O vacancy with added NH near the interface of amorphous Al2O3 on ZnO(11-20), 0.5 Å deep in a-Al2O3, measured from interface 1 by HSE06 (remark: one site in one model; a metastable level; the glass itself may hold the carrier; the passivant doesn't stay bonded at the defect; this method missed its lab check) => thermodynamic charge-state transition energy (+1/0) from the valence band top of ZnO 0.92 eV